Simulation summary

At the DFT-r2SCAN level, MgCu2 (Fd-3m) shows a plasma frequency of 7.85 eV, a rms Fermi velocity of 9.40 ×10⁵ m/s and a resistivity times mean free path of 7.96 ×10⁻¹⁶ Ω m².
According to r2SCAN+rVV10, SrHfBi3 (Pbcm) has a plasma frequency of 3.66 eV, a rms Fermi velocity of 5.22 ×10⁵ m/s, a resistivity times mean free path of 25.8 ×10⁻¹⁶ Ω m², a lowest plasma frequency of 0.70 eV, a highest plasma frequency of 4.63 eV and a resistivity times mean free path along best axis of 16.5 ×10⁻¹⁶ Ω m².